We ran MACE-MPA-0 (machine-learned potential) on Sn3Ge5Te8 (Cm) (remark: doubtful: it includes the strain energy of another functional's geometry) and found that its enthalpy of mixing ΔH_mix from the Pnma end members SnTe and GeTe is 22.63 meV per atom.